Simulation summary

Task: estimate the WC result for Si3C (R3m).
Answer: theoretical band gap 0.0 eV

Q: What does GGA-PBEsol give for a (010) slab of Cu₂NiPt (#12) (6.6 Å thin film)?
A: The mean distance to the nearest neighbour is 2.464 Å, the distance between the film's outermost nuclei is 5.139 Å and the shortest distance between two atoms is 2.431 Å.

Q: What does GGA-PBE give for a (001) slab of B20 FeSi (4.5 Å thin film) (remark: doubtful)?
A: The mean distance to the nearest neighbour is 2.258 Å, the distance between the film's outermost nuclei is 2.862 Å and the shortest distance between two atoms is 2.257 Å.

Q: What does GGA-PBE give for ordered Ba₀.₅Sr₀.₅HfO₃ (#65) (remark: doubtful)?
A: The formation energy is -3.4 eV per atom.

Q: What does GGA-PBE give for a V(In)⁰ center (site 2 of 2) in GaIn₂Sb₃ (#156) (24-atom cell, μi = μi(pure element)) (remark: doubtful: it includes the strain energy of another functional's geometry)?
A: The formation energy is 1.8 eV.

Q: What does PBEsol0 give for Mg₂O₃Zn (#164)?
A: The theoretical widest gap near the Fermi level is 5.311 eV and the theoretical gap between filled and empty levels is 5.311 eV.

Task: estimate the r²SCAN result for a Ge(Si)⁰ center (site 2 of 2) in ordered Ge₀.₂₅Si₀.₇₅O₂ (#65) (24-atom supercell).
Answer: theoretical widest gap near the Fermi level 4.090 eV and theoretical gap between filled and empty levels 4.090 eV

Q: What does rev-vdW-DF2 give for a V(W)⁰ center (site 2 of 3) in S₇SeTaW₃ (#156) (36-atom supercell)?
A: The density of states within about 0.4 eV of the Fermi level is 0.276 states/eV per atom.